compound  symmetry  system  functional  remark  result
cubic LiAg7  Fm-3m, #225  +4.5% shear, axes [001] and [110]  SCAN  -  elastic strain energy 5.312 meV atom⁻¹; τ_shear 2.174 GPa
potarite (PdHg)  -  +4.5% biaxial strain parallel to (001)  AM05  -  calculated energy band gap 0.00 eV
tetragonal Ca2ScNbO6  P4/mmm, #123  -  SevenNet-l3i5 (machine-learned potential)  -  ΔH_f -2.93 eV per atom
tetragonal ordered AlP0.5As0.5  P-4m2, #115  +3% shear, axes [001] and [110]  DFT-PBE  -  static dielectric constant ε_0 11.0
CrFeN2  P-4m2  on the lattice of VFeN2  DFT-PBEsol  -  average nearest-neighbor distance 1.856 Å; mean Cr-site bond distance (CN = 4) 1.864 Å
monoclinic InGa2N3  Cm, #8  +2% biaxial strain parallel to (100)  DFT-PBE  -  electron effective mass m* 0.05 m₀
MoReS4  P-6m2  -  DFT (LDA)  -  mean density of states in a window of roughly ±0.2 eV centred on E_F 0.622 states/eV per atom
monoclinic ordered ZrS0.5SeTe0.5  Cm, #8  -  vdW-DF-C09  -  ΔH_f -1.41 eV per atom
monoclinic HfPtS4  P2/m, #10  -  PBE+D3(BJ)  -  calculated min. direct gap 0.916 eV
tetragonal KLaHf2O6  I-42m, #121  uniaxial strain ε = -1.5% along [001]  MACE-MPA-0+D3(BJ) (machine-learned potential)  -  elastic strain energy 2.670 meV atom⁻¹; uniaxial tensile stress (negative in compression) -4.296 GPa
monoclinic MnFe3B4  Pm, #6  +1% biaxial strain parallel to (001)  DFT-PBE  -  magnetization M 0.67 Bohr magnetons per atom
rhombohedral Ge3Ga2Se6  R3m, #160  -  rev-vdW-DF2  -  ΔH_f -0.34 eV per atom
hexagonal LaFe3Ni2Ga  P6_3/mmc, #194  -  DFT-PBE  -  largest local magnetic moment (spin contribution) 2.300 Bohr magnetons
monoclinic CdMnSe2  Pm, #6  +2% biaxial strain parallel to (100)  DFT-r2SCAN  -  average volume per atom 27.6 Å³ per atom
orthorhombic MnZnTiO4  Imma, #74  uniaxial strain ε = -0.75% along [001]  SevenNet-0 (machine-learned potential)  -  average volume per atom 11.6 Å³ per atom
orthorhombic Ba10InAl10Pb  Pmm2, #25  -  r2SCAN+SOC  doubtful: it includes the strain energy of another functional's geometry  ΔH_f -0.40 eV per atom
Al8Te2Se5S  Pm  on the lattice of Ga8Te2Se5S  PBE+D3(BJ)  -  average nearest-neighbor distance 2.466 Å; mean Al-site bond distance (CN = 4) 2.512 Å
Ge5C  P2/m  -  DFT-PBEsol  -  ΔH_f 0.39 eV per atom
ordered TaSe1.5S0.5  -  sheet  DFT-PBEsol  -  ΔH_f -0.86 eV per atom
L10 FePt  P4/mmm  at 20 GPa  DFT-r2SCAN  -  calculated energy band gap 0.00 eV
hexagonal CuGa2SiN4  P-6m2, #187  -  DFT-PBEsol  -  mean density of states in a window of roughly ±0.2 eV centred on E_F 0.178 states/eV per atom
orthorhombic ordered AlAs0.25Sb0.75  Amm2, #38  -  DFT-PBEsol  -  aggregate compressional wave velocity V_P 4.881 km s⁻¹; S-wave velocity of the polycrystalline material 2.731 km s⁻¹; Debye temperature (elastic) 299.2 K
rhombohedral ScGaIn2O6  R3, #146  +5.4% shear, axes [11-20] and [0001]  DFT-PBEsol  -  elastic strain energy 7.205 meV atom⁻¹; τ_shear 3.629 GPa
rhombohedral ordered Si0.5Ge0.5  R-3m, #166  -  WC  -  average volume per atom 21.7 Å³ per atom
monoclinic Pt3S2Se4  C2/m, #12  -2.4% biaxial strain parallel to (001)  optB88-vdW  doubtful: it relaxed to a cell whose proportions differ from the given one's by over 8%; without LO-TO splitting  highest phonon wavenumber at q = 0 (without LO–TO splitting) 323 1/cm
cubic ZnNi2O4  Fd-3m, #227  NSP calculation  AM05  -  calculated energy band gap 0.00 eV
tetragonal Li2La2Ti3S10  I4/mmm, #139  pressure: 4 GPa  DFT-PBEsol  doubtful  mean density of states in a window of roughly ±0.4 eV centred on E_F 0.131 states/eV per atom
LaAgSTe  P21/c  -  PBE0@PBE  -  calculated energy band gap 2.13 eV
tetragonal Sr2RuTiO6  I4/m, #87  -  DFT-r2SCAN  -  mean density of states in a window of roughly ±0.2 eV centred on E_F 0.203 states/eV per atom; electron spin polarization in an energy window around E_F -100 %; largest local magnetic moment (spin contribution) 1.116 Bohr magnetons
tetragonal ordered Zr0.5Ti0.5N  P4/mmm, #123  -  DFT-r2SCAN  -  mean density of states in a window of roughly ±0.2 eV centred on E_F 0.412 states/eV per atom; avg. Fermi velocity v_F 7.395 10⁵ m/s
monoclinic Fe2PtPdNi8  P2/m, #10  +2% biaxial strain parallel to (001)  DFT-PBE  -  first-shell Ni bond distance (max.) 2.743 Å; strain perpendicular to the (001) plane -1.496 %
rhombohedral CaHfO2F2  R3m, #160  -  revPBE  -  average volume per atom 12.9 Å³ per atom